[r2SCAN+rVV10] H-terminated Si(110) (apart from the reaction site), band of the Ge-Cl stretch of Cl bonded to Ge (one mode per cell) at the reacting site before the step Cl* + H* → HCl(g) (at two top atoms that face each other across a trough (Ge-Cl and Ge-H)), 1.3 nm² supercell: wave number (harmonic) = 370 cm-1, harmonic band position after H → D exchange = 370 cm-1
[rev-vdW-DF2] (2×2)-O/Ir(111), 0.25 ML in fcc hollow sites, band of the rock of CH2 bonded to C and Ir (mixed with the skeletal bend at C bonded to three C and Ru; one mode per cell) at the reacting site after the step Ru(EtCp)2 → C14H17Ru* + H* (Ru(EtCp)2 dissociates at a C-H bond of an ethyl's CH3), 1.0 nm² supercell (remark: such values missed their lab check in r2SCAN+rVV10; the product may have lower forms): wave number (harmonic) = 635 cm-1
[DFT (PBEsol)] bare W(110), band of the antisymmetric deformation of CH3 bonded to C (2 modes per cell) at the reacting site after the step EtSH → SEt* + H* (EtSH dissociates at a bond to H), 1.1 nm² cell (remark: such values missed their lab check in r2SCAN+rVV10; the product may have lower forms): intensity-weighted harmonic frequency ΣI_iω_i/ΣI_i = 1413 cm-1
[r2SCAN+rVV10] α-cristobalite SiO2(101) surface with 4.9 single silanol groups per nm², band of the O-H stretch of weakly hydrogen-bonded OH bonded to Hf and Si (one mode per cell) at the reacting site after the step Ge-O-H* + Hf(NMe2)4 → Ge-O-Hf(NMe2)3* + HNMe2 (earlier: GeCl4 binds at O-H and loses Cl as HCl, then H2O replaces the grafted group's Cl with OH, releasing HCl (three times)), 1.6 nm² supercell (remark: such values missed their lab check in r2SCAN+rVV10; the product may have lower forms): wave number (harmonic) = 3662 cm-1, harmonic band position after H → D exchange = 2668 cm-1